Computed values

Formula	Space group	Case	Method	Remark	Formation energy [eV]
ordered Si0.5Ge0.5	P1	neutral Ge(i) defect, 48-atom cell, Ge-rich	SCAN	doubtful: it includes the strain energy of another functional's geometry	4.00
HfO2	Pca21	neutral O vacancy (4-fold site), 24-atom cell, Hf-rich	SevenNet-l3i5+D3(BJ) (machine-learned potential)	-	1.64